Simulation summary

rhombohedral NaHV2O6 in No. 146 by mBJ → calculated direct gap Eg,dir 3.121 eV